Calculated properties

gas-phase reaction TaH2I3 + H2 → TaH3I2 + HI | CCSD(T)//ωB97X-D3(BJ) (remark: the same calculation in ωB97M-V missed its lab check on activation energies; the saddle lies below the separated products; its basis overbinds saddles with such heavy atoms, so the barrier is probably too low) | Δ‡H at 298 K (singlet PES, referenced to separated reactants): 132.5 kJ/mol
homogeneous gas-phase silylation step WO2Cl2 + Si2Cl6 → WO2(SiCl3)Cl + SiCl4 | PBE0-D3(BJ)//ωB97X-D3(BJ) (remark: not checked against measurements) | Δ‡H at 298 K (singlet PES, referenced to separated reactants): 220.4 kJ/mol
gas-phase protolysis Pt(acac)2 + (CH3)3CNH2 → Pt((CH3)3CNH)(acac) + Hacac, Hacac: acetylacetone (enol), acac: acetylacetonate | PW6B95-D3(BJ)//ωB97X-D3(BJ) (remark: the same calculation in ωB97M-V missed its lab check on activation energies; the saddle lies below the separated products) | Δ‡H at 298 K (singlet PES, referenced to separated reactants): 82.9 kJ/mol
the gas-phase oxidative addition Pt(CH2CHCH2)2 + GeH4 → PtH(CH2CHCH2)2(GeH3) | r2SCAN-D4//ωB97X-D3(BJ) (remark: the same calculation in ωB97M-V missed its lab check on activation energies) | Δ‡H at 298 K (singlet PES, referenced to separated reactants): 29.1 kJ/mol